First-principles data

Compound & Space group & Theory & Formation energy [eV/atom] \\
\hline
PdPtSb & Pnma & DFT-r2SCAN & -0.33 \\
Ti2RhIrAs2 & Pm & DFT-r2SCAN & -0.99 \\
LaGdV$_2$O$_8$ & I$\bar{4}$m2 & DFT-r2SCAN & -3.26 \\
Li$_2$TeS$_3$ & P2$_1$/c & DFT-r2SCAN & -0.80 \\